Calculations on Ag$_{2}$CdSiTeSe$_{3}$ (space group Cm) with DD-RSH-CAM with spin-orbit coupling yield a calculated E$_{g}$ of 1.47 eV.